DFT results

formula & case & theory & remark & average length of the stretching bonds [Å] \\
\hline
α-cristobalite SiO2(101) with 4.9 single silanols per nm² & band of the O-H stretch of weakly hydrogen-bonded OH bonded to Si (the lower in wavenumber of 2 such; one mode per cell) at the reacting site after the step O-SiMe3* + MoO2Cl2 → O-MoO2Cl* + SiMe3Cl (earlier: SiMe3(NMe2) binds at O-H and loses NMe2 as HNMe2), 1.6 nm² cell & rev-vdW-DF2 & the product may have lower forms & 0.977 \\